| Compound | Symmetry | Functional | Remark | Result |
|---|---|---|---|---|
| cubic AlFeCa₃Si₃O₁₂ | Ia3̄ | r2SCAN+U | - | formation energy -3.18 eV/atom |
| rhombohedral ordered Ba₂Ge₀.₅Si₀.₅ | R3̄m | r²SCAN | - | bulk over shear modulus 1.88; longitudinal sound speed 3.01 km/s; transverse sound speed 1.68 km/s; mean sound speed 1.87 km/s; Debye temperature 159 K; minimum lattice thermal conductivity 0.29 W/(m K) |
| hexagonal PtLa₂As₂ | P6₃/mmc | r2SCAN+rVV10 | - | nearest neighbours (Pt–As) 2.52 Å; nearest neighbours (La–As) 3.09 Å |
| monoclinic RhCuNaCl₆ | C2/c | r2SCAN+U | - | energy above hull 34 meV/atom; density 3.31 g/cm³ |
| BaInGa2Sn | Imm2 | r²SCAN | - | colour CIELAB (L*) 82; colour CIELAB (a*) 0.00; colour CIELAB (b*) -3; colour CIELAB (C*) 3 |
| monoclinic Cu₂BiCl₆ | C2 | r2SCAN+U+rVV10 | - | energy above hull 56 meV/atom; density 4.12 g/cm³; formation energy with spin-orbit coupling -0.816 eV/atom |
| orthorhombic SnIn₂Sr₃ | Cmmm | r²SCAN | - | mean Bader charge (Sr) 1.29 e; mean Bader charge (In) -1.11 e; mean Bader charge (Sn) -1.66 e |
| MgAg6Sb | P4/mmm | r²SCAN | - | plasma frequency 6.21 eV; rms Fermi velocity 9.35 ×10⁵ m/s; resistivity times mean free path 12.7 ×10⁻¹⁶ Ω m²; lowest plasma frequency 6.15 eV; highest plasma frequency 6.34 eV; resistivity times mean free path along best axis 12.6 ×10⁻¹⁶ Ω m² |
| Hg2NiTeO6 | R-3 | r2SCAN+U | - | sizes of spin moments (with spin-orbit coupling, Ni) 1.73 μB |
| tetragonal ordered LaGa₀.₅Al₃.₅ | P4mm | r²SCAN | metallic, and in good metals electrons carry most of the heat | bulk over shear modulus 2.25; longitudinal sound speed 5.27 km/s; transverse sound speed 2.78 km/s; mean sound speed 3.11 km/s; Debye temperature 336 K; minimum lattice thermal conductivity 0.79 W/(m K) |
| monoclinic Bi₂In₂Ba₂As | C2/m | r2SCAN+rVV10 | - | formation energy -0.74 eV/atom |
| Y5Ir2Bi | I4/mcm | r²SCAN | - | hydrostatic bulk modulus 56.1 GPa |
| orthorhombic In₃ZnLa₂ | Fmmm | r²SCAN | - | electrons per atom (filled shells, La 5d) 2.3; band centre from the Fermi level (filled shells, La 5d) -1.74 eV; electrons per atom (filled shells, La 4f) 0.1; band centre from the Fermi level (filled shells, La 4f) -1.33 eV; electrons per atom (filled shells, Zn 3d) 9.9; band centre from the Fermi level (filled shells, Zn 3d) -7.40 eV |
| monoclinic Mn₂Ca₂O₂SeS | Cm | r²SCAN | - | volume 18.8 Å³/atom |
| monoclinic NaBiC₂O₆ | C2/c | r²SCAN | - | field gradient Vzz (Na) 0.49 ×10²¹ V/m²; field gradient's asymmetry (Na) 0.52; quadrupole coupling size (Na) 1.24 MHz; highest NQR line (Na) 0.647 MHz; field gradient Vzz (Bi) 19.8 ×10²¹ V/m²; field gradient's asymmetry (Bi) 0.62 |
| Ag3NbTe2S2 | Cmm2 | r2SCAN+rVV10 | - | mean electron effective mass 1.20 m_e |